Within transition-state theory with Eckart tunneling on ωB97M-V//ωB97X-D3(BJ), the bimolecular gas-phase addition step H$_{2}$O + CrO$_{2}$Cl$_{2}$ → CrO(OH)$_{2}$Cl$_{2}$ (remark: not checked against measurements; may be far slower at low pressure) is found to have a log10 of the reaction probability per collision (100 °C, high-pressure limit) of -24.0, a log10 of the reaction probability per collision (200 °C, high-pressure limit) of -20.0, a log10 of the reaction probability per collision (300 °C, high-pressure limit) of -17.3 and a log10 of the reaction probability per collision (400 °C, high-pressure limit) of -15.4.
bcc Mo(100) roughened by 0.5 monolayer of its own atoms on random lattice sites and then under a thin melt-quenched MoO3 layer (layer of 43 atoms per nm², mean of 2 samples, 159 Å² surface cell) was studied in r2SCAN + Boltzmann transport (remark: this method missed its lab check; a learned potential made the layer; the bare face reconstructs in this cell; a lower electronic state was found but not used), where its diffuseness 1 - p of electron scattering (share of drift momentum lost, 0 if specular) equals 0.710 and its added resistivity times thickness per surface of a thick film equals 9.08 μΩ cm nm.
A self-supporting film (orientation (110), thickness 0.75 nm) of cobalt disilicide in Fm$\bar{3}$m, #225 (4 atomic layers, with 5 N atoms/nm² adsorbed in an ordered layer on the top face, 300 K, current along [001]) was studied in PBEsol on rescaled r2SCAN geometries (remark: not checked against measurements), where its ballistic conductance per width equals 4.48 G₀/nm, its ballistic conductance per cross-sectional area equals 0.462 ×10¹⁵ S/m², its ratio to the bulk's ballistic conductance per area equals 0.574, its ratio to the bulk's conductivity (at the same constant relaxation time) equals 0.220 and its ratio to the clean film's ballistic conductance (along the same crystal direction) equals 0.688.
A vacancy–P defect pair (V$_\text{Si}$–P$_\text{Ge}$) in zinc-blende SiGe (an ordered alloy, charge +1, atom: P with 3 Si at 2.29 to 2.31 Å, part of the defect) was studied in r2SCAN ΔSCF (remark: such values missed their lab check, which had only other elements; one k-point can split like atoms by about 0.3 eV), where its core-level P 2p binding-energy shift (relative to P on Ge's site at charge +1) equals -1.23 eV, its initial-state part of the P 2p shift (relative to P on Ge's site at charge +1) equals -1.32 eV and its final-state (screening) part of the P 2p shift (relative to P on Ge's site at charge +1) equals 0.09 eV.
a free-standing (100) film of 6 cation layers cut from monoclinic (P21/c) ZrO2 (with 2 HF taken up on each face per 28 Å² cell) was studied in PBEsol on r2SCAN+rVV10 geometries (remark: not checked against measurements; sensitive to the arrangement of H), where its magnitude of the difference between its faces' vacuum levels equals 0.00 eV.
Within r2SCAN, an O atom (bonded to 3 In and 1 Ga; 3.74 Å from the defect) at an O vacancy holding one H (charge -1; as H on metal; the missing O was bonded to 2 In and 2 Zn; nearest metals Zn at 1.8 Å, Zn at 1.9 Å, In at 2.1 Å, In at 2.5 Å and Zn at 3.6 Å) in a-InGaZnO (In:Ga:Zn = 4:2:3) (remark: not checked against measurements; a learned potential made the glass; it may ionize in a larger cell; metals trap two of the electrons, and in HSE06 such forms are almost never as stable as charge +1; without the cell's charged background, about 0.2 eV higher per unit of positive charge; with the core hole its sign may differ) is found to have an initial-state O 1s binding-energy shift (relative to its element's mean in the defect-free film) of 0.10 eV and an initial-state O 1s binding-energy shift (relative to the same atom without the defect) of -0.09 eV.
Within scalar-relativistic MP2, an isolated Ru⁰–Ag⁰ atom pair (lowest electronic state found, head-on collision, by centre-of-mass energy) (remark: not checked against measurements) is found to have a distance of closest approach (at 1 eV) of 1.997 Å, a distance of closest approach (at 3 eV) of 1.884 Å, a distance of closest approach (at 10 eV) of 1.674 Å, a distance of closest approach (at 30 eV) of 1.431 Å, a distance of closest approach (at 100 eV) of 1.161 Å and a distance of closest approach (at 300 eV) of 0.923 Å.
Within RPBE//rev-vdW-DF2, cleavage of hydrogen from surface-bound Si$_{2}$H$_{6}$, with SiH$_{3}$SiH$_{2}$ and H both staying adsorbed, on tetragonal MoSi$_{2}$(112) terminated by silicon (remark: not checked against measurements) is found to have a reaction energy (each species adsorbed separately) of -1.17 eV.